Calculated properties

slab model of the tetragonal ZrO$_2$ (112) surface (P42/nmc, free-standing, 8 cation layers), Miller indices referred to a 3.6 × 3.6 × 5.2 Å cell, under -3% biaxial strain, clean surfaces / r2SCAN+rVV10 (remark: not checked against measurements; it may have no barrier to the lower form; only metastable) / surface energy γ (mean of both faces, relative to the equally strained crystal): 1.86 J/m^2 / relative energy (unstrained monoclinic P21/c bulk taken as zero): 629.3 meV per cation / ΔE above the lowest-energy configuration found for the same film: 10 meV per cation / absolute value of the vacuum-level discontinuity across the film: 0.00 eV